hybrid DFT (HSE06) gives ordered Rb0.5Li0.5MgAlV2Si8O24 (space group #2) a calculated direct band gap of 4.68 eV.

hybrid DFT (HSE06) gives YBeSiN3 (space group Cc) a calculated direct band gap of 3.07 eV and a calculated electronic band gap Eg with SOC included of 2.83 eV.

hybrid DFT (HSE06) predicts that Al4SbSiTe3 (space group #156) has a calculated direct band gap of 0.81 eV and a calculated electronic band gap Eg with SOC included of 0.58 eV.

hybrid DFT (HSE06) predicts that Cd3ZnTe4 (space group I-42m) has a calculated direct band gap of 1.68 eV and a calculated electronic band gap Eg with SOC included of 1.38 eV.

hybrid DFT (HSE06) predicts that Ba3MgZn2O6 (space group #151) has a calculated direct band gap of 4.29 eV.

hybrid DFT (HSE06) gives Co2V2O7 (space group P-1) a calculated direct band gap of 2.48 eV.

hybrid DFT (HSE06) predicts that LiCuHgHfO4 (space group #10) has a calculated direct band gap of 3.25 eV, a density of 7.99 g/cc and a decomposition energy (negative if stable) of 77 meV/atom.

hybrid DFT (HSE06) predicts that MoSeBr (space group #216) has a calculated direct band gap of 1.72 eV and a calculated electronic band gap Eg with SOC included of 1.64 eV.